DFT results

When the (11-20) surface of VTiCN (R3m) (4.4 Å film) is calculated with DFT (PBE), the density of electronic states g(E) within roughly 0.2 eV on either side of the Fermi level is 0.527 states/eV per atom. When lanthanum hexaboride (111) (Pm-3m) (film thickness 11.9 Å) is calculated with r2SCAN+rVV10, the density of electronic states g(E) within roughly 0.2 eV on either side of the Fermi level is 0.115 states/eV per atom. When MnP-type nickel monogermanide (100) (film thickness 5.3 Å) is calculated with DFT (PBE), the density of electronic states g(E) within roughly 0.2 eV on either side of the Fermi level is 0.685 states/eV per atom. When AlHf3N (Cmcm) is calculated with RPBE, the density of electronic states g(E) within roughly 0.2 eV on either side of the Fermi level is 0.471 states/eV per atom. We ran WC on rock-salt hafnium(IV) carbide (001) (Fm-3m) (film thickness 4.7 Å) and found that its density of electronic states g(E) within roughly 0.2 eV on either side of the Fermi level is 0.130 states/eV per atom. We ran r2SCAN meta-GGA on MnLiAs (100) (P4/nmm) (film thickness 3.8 Å) (remark: not the ground state) and found that its density of electronic states g(E) within roughly 0.2 eV on either side of the Fermi level is 0.430 states/eV per atom, its near-E_F spin polarization is 44.42 % and its largest on-site spin moment is 3.481 μ_B. We ran r2SCAN meta-GGA on φ-In2Ag (101) (I4/mcm) (film thickness 11.1 Å) (remark: doubtful) and found that its density of electronic states g(E) within roughly 0.2 eV on either side of the Fermi level is 0.368 states/eV per atom. We ran AM05 on AuMg3 (0001) (P6_3/mmc) (film thickness 17.1 Å) and found that its density of electronic states g(E) within roughly 0.2 eV on either side of the Fermi level is 0.344 states/eV per atom. We ran DFT-LDA on NbHfN2 (P-3m1) and found that its density of electronic states g(E) within roughly 0.2 eV on either side of the Fermi level is 0.289 states/eV per atom. When the (11-20) surface of BeZrB (P-6m2) (6.8 Å film) is calculated with r2SCAN meta-GGA, the density of electronic states g(E) within roughly 0.2 eV on either side of the Fermi level is 0.547 states/eV per atom. We ran rVV10 on the (001) surface of ThB12 (Fm-3m) (11.3 Å film) and found that its density of electronic states g(E) within roughly 0.2 eV on either side of the Fermi level is 0.288 states/eV per atom. We ran optB86b-vdW on a thin (001)-oriented layer of indium metal (approximately 7 Å thick) (remark: doubtful) and found that its density of electronic states g(E) within roughly 0.2 eV on either side of the Fermi level is 0.355 states/eV per atom. When a thin (10-10)-oriented layer of molybdenum monocarbide (approximately 8 Å thick) is calculated with RPBE, the density of electronic states g(E) within roughly 0.2 eV on either side of the Fermi level is 0.398 states/eV per atom. We ran DFT (PBEsol) on Lu2PBi (11-20) (R-3m) (film thickness 8.0 Å) and found that its density of electronic states g(E) within roughly 0.2 eV on either side of the Fermi level is 0.303 states/eV per atom. We ran PW91 on the (110) surface of Fe2PtPd (Pmmm) (8.7 Å film) and found that its density of electronic states g(E) within roughly 0.2 eV on either side of the Fermi level is 0.895 states/eV per atom, its near-E_F spin polarization is -61.52 % and its largest on-site spin moment is 3.042 μ_B. We ran DFT (PBE) on Al2NiLi (Fm-3m) and found that its density of electronic states g(E) within roughly 0.2 eV on either side of the Fermi level is 0.252 states/eV per atom and its mean carrier speed at the Fermi energy is 9.251 10⁵ m/s. We ran r2SCAN+rVV10 on Al4Ni3Pt (110) (P4/mmm) (film thickness 8.2 Å) and found that its density of electronic states g(E) within roughly 0.2 eV on either side of the Fermi level is 0.414 states/eV per atom. When TaVC2 (10-10) (R-3m) (film thickness 5.3 Å) is calculated with DFT (PBE), the density of electronic states g(E) within roughly 0.2 eV on either side of the Fermi level is 0.498 states/eV per atom. When the (001) surface of SrPtIn2 (Cmcm) (16.0 Å film) is calculated with DFT (PBEsol) (remark: doubtful), the density of electronic states g(E) within roughly 0.2 eV on either side of the Fermi level is 0.543 states/eV per atom. When Al5Co2 (C2/m) is calculated with AM05, the density of electronic states g(E) within roughly 0.2 eV on either side of the Fermi level is 0.410 states/eV per atom. We ran PBE+D2 on MnP-type nickel monosilicide (100) (Pnma) (film thickness 10.2 Å) and found that its density of electronic states g(E) within roughly 0.2 eV on either side of the Fermi level is 0.432 states/eV per atom. We ran PW91 on Pt2ZrY (010) (Amm2) (film thickness 3.5 Å) and found that its density of electronic states g(E) within roughly 0.2 eV on either side of the Fermi level is 0.695 states/eV per atom. When CoPtAl2 (Pmc21) is calculated with DFT-LDA, the density of electronic states g(E) within roughly 0.2 eV on either side of the Fermi level is 0.576 states/eV per atom. When TiGeSi (010) (C2/c) (film thickness 8.3 Å) is calculated with RPBE, the density of electronic states g(E) within roughly 0.2 eV on either side of the Fermi level is 0.535 states/eV per atom. We ran DFT (PBE) on the (11-20) surface of MgAl (R-3m) (9.2 Å film) and found that its density of electronic states g(E) within roughly 0.2 eV on either side of the Fermi level is 0.413 states/eV per atom. When L12 Tl3La (111) (Pm-3m) (film thickness 5.5 Å) is calculated with PW91, the density of electronic states g(E) within roughly 0.2 eV on either side of the Fermi level is 0.656 states/eV per atom. When D019 SnTi3 is calculated with DFT (PBE), the density of electronic states g(E) within roughly 0.2 eV on either side of the Fermi level is 1.032 states/eV per atom. When RuRe (R-3m) is calculated with DFT (PBEsol), the density of electronic states g(E) within roughly 0.2 eV on either side of the Fermi level is 0.975 states/eV per atom and the mean carrier speed at the Fermi energy is 5.647 10⁵ m/s. When a two-dimensional (2D) nanosheet of Fe2PBr (P4mm) (2-layer) is calculated with PBE+rVV10L, the density of electronic states g(E) within roughly 0.2 eV on either side of the Fermi level is 0.657 states/eV per atom, the near-E_F spin polarization is -13.77 % and the largest on-site spin moment is 2.297 μ_B. We ran DFT (PBEsol) on a thin (110)-oriented layer of tungsten silicide (approximately 9 Å thick) and found that its density of electronic states g(E) within roughly 0.2 eV on either side of the Fermi level is 0.483 states/eV per atom. We ran r2SCAN+SOC on AlB2-type molybdenum diboride (11-20) (film thickness 6.0 Å) and found that its density of electronic states g(E) within roughly 0.2 eV on either side of the Fermi level is 0.515 states/eV per atom. When B2 FeCo (110) (film thickness 5.9 Å) is calculated with DFT (PBE), the density of electronic states g(E) within roughly 0.2 eV on either side of the Fermi level is 0.696 states/eV per atom, the near-E_F spin polarization is -62.77 % and the largest on-site spin moment is 2.918 μ_B.